With DD-PBE0 on HSE06 geometries, we obtain for N substituting for O adjacent to H at an interstitial site in HfO2 in Pca21, No. 29 (q = +1, S = 1/2, 3-fold coordinated O site with a mean Hf–O distance of 2.10 Å, approximate C1 symmetry) (remark: this charge is never the stable one; the electron may be partly the host's own) a net spin on all the H atoms of 0.03 electrons, a net spin on all the Hf atoms of 0.01 electrons, a net spin on all the N atoms of 0.62 electrons and a net spin on all the O atoms of 0.34 electrons.